[r2SCAN ΔSCF on r2SCAN+rVV10 geometries] α-cristobalite SiO2(101) surface with 4.9 single silanol groups per nm², Br atom (bonded to B; accepting an H bond from O; one of 3 alike) of intact adsorbed BBr3, coverage = 0.61/nm2 (remark: not checked against measurements): Br 3d5/2 binding energy minus that of Br bonded to B in gaseous BBr3 = -1.68 eV, ΔBE_initial(Br 3d5/2) vs. Br bonded to B in BBr3(g) = -0.95 eV, screening contribution to the Br 3d5/2 binding energy shift with respect to Br bound to B in gaseous BBr3 = -0.73 eV